Simulation summary

* MnNiCa3O6 [R-3c]: r2SCAN+U electron density of states mass 5.6 m_e, effective density of conduction states at 300 K 3.3e+20 per cm³, distance to the next conduction band of its spin 0.00 eV, distance to the conduction bottom of the other spin 0.31 eV, hole mass 4.3 m_e, hole density of states mass 6.8 m_e
* FeMgAs2O7 [P21/c]: r2SCAN+U energy above hull 7 meV/atom, density 4.21 g/cm³
* Sc8Ru2Ga [Imm2]: DFT-r2SCAN (remark: metallic, and in good metals electrons carry most of the heat) bulk over shear modulus 2.98, longitudinal sound speed 5.14 km/s, transverse sound speed 2.47 km/s, mean sound speed 2.78 km/s, Debye temperature 302 K, minimum lattice thermal conductivity 0.75 W/(m K)
* GaPd2SrGe [P4/nmm]: DFT-r2SCAN unscreened plasma energy of free electrons 5.19 eV, least unscreened plasma energy over polarisations 4.30 eV, lowest plasmon 12.67 eV, plasmonic quality −ε1/ε2 at 633 nm 1.1, sunlight absorbed by an opaque piece 29 %, daylight through a 10 nm film 43 %
* CsCaVO4 [P21/m]: DFT-r2SCAN hole mass (along b) 12 m_e, hole mass (at 8° from a) 16 m_e, hole mass (at 8° from the normal to the ab plane) 25 m_e
* SnBaF6 [Fm-3m]: DFT-r2SCAN calculated least direct gap with spin-orbit coupling 6.81 eV
* MnN2H6Br2 [C2/m]: r2SCAN+U+rVV10 electron mass (at 5° from the normal to the ab plane) 0.35 m_e, electron mass (along b) 0.36 m_e, electron mass (at 5° from a) 0.40 m_e
* VZrKF7 [Pnna]: r2SCAN+U shifted to the HSE06 gap refractive index at long wavelengths 1.54, electronic permittivity 2.36, refractive index at 589 nm 1.56, birefringence at long wavelengths 0.014, birefringence at 589 nm 0.014, Abbe number 28
* Tl3BSe3 [P21/m]: r2SCAN+rVV10 calculated least direct gap 1.31 eV, calculated band gap with spin-orbit coupling 0.91 eV
* PdRhTa [I4mm]: DFT-r2SCAN electrons per atom (filled shells, Ta 5d) 3.7, band centre from the Fermi level (filled shells, Ta 5d) -3.06 eV, electrons per atom (filled shells, Rh 4d) 8.3, band centre from the Fermi level (filled shells, Rh 4d) -2.77 eV, electrons per atom (filled shells, Pd 4d) 9.2, band centre from the Fermi level (filled shells, Pd 4d) -3.44 eV
* KAg3ZrS4 [P-43m]: r2SCAN+rVV10 nearest neighbours (Zr–S) 2.41 Å, nearest neighbours (Ag–S) 2.61 Å, nearest neighbours (K–S) 2.98 Å
* CoCuSrF6 [C2]: r2SCAN+U field gradient Vzz (Sr) -3.11 ×10²¹ V/m², field gradient's asymmetry (Sr) 0.47, quadrupole coupling size (Sr) 22.9 MHz, highest NQR line (Sr) 3.75 MHz, field gradient Vzz (Cu) -23.5 ×10²¹ V/m², field gradient's asymmetry (Cu) 0.03